First-principles data

crystal, space group, case, functional, "phonon thermal conductivity at 50 nm grain size normalized to the bulk value (r2SCAN with dispersion, 300 K) [%]"
ZnGaSbTe, "R3m, no. 160", "temperature: 300, grain: 50", r2SCAN+rVV10, 33